Mg<sub>3</sub>Zn<sub>3</sub>Se<sub>5</sub>Te in P3m1, on the lattice of Cd3Zn3Se5Te / SCAN0 / calculated band gap 2.55 eV
V2GaC in P63/mmc, +1% uniaxial strain along [1-100] / r²SCAN / calculated band gap 0.00 eV
trigonal Eu₂MnH₆ in #164, constrained to the Eu₂MgH₆ lattice / r²SCAN / calculated band gap 0.00 eV
Na<sub>2</sub>LiCu<sub>3</sub>C<sub>6</sub> in R32 / WC / calculated band gap 1.66 eV
Pb<sub>2</sub>MgSbAs in Cmc2<sub>1</sub> / GGA-PBEsol (remark: doubtful: the gap is so narrow that the bands may be crossed or inverted) / calculated band gap 0.12 eV
WNbSeTe<sub>3</sub> in P3m1, +1.5% shear strain between [1-100] and [11-20] / rev-vdW-DF2 / calculated band gap 0.00 eV
FeBi<sub>6</sub>O<sub>12</sub> in R-3 / r²SCAN / calculated band gap 0.00 eV
HfPt<sub>2</sub>Se<sub>4</sub>Te<sub>2</sub> in Cm, +2% biaxial strain in the (001) plane, other dimensions held / HSE06+D3(BJ) / calculated band gap 0.45 eV